Crystal, System, Theory, Remark, log10(R_Mo(110)/R_SiO2) for uptake at 150 °C
bare Mo(110) versus amorphous SiO2 with 4.1 OH per nm², "initial uptake of tetrakis(dimethylamido)molybdenum after the inhibitor acetic acid (100 Pa; a layer with a one-molecule gap in each cell wherever it stays), precursor at 10 Pa", transition-state theory on optB88-vdW//r2SCAN+rVV10 (no better than guessing on published processes), "r2SCAN+rVV10 missed its lab check on sticking probabilities; first steps on ideal surfaces, not a film's selectivity; one patch of a glass that a learned potential made; the slab has a lower form; this approach missed its lab check on selectivity; uptake on SiO2 is rough", 0.0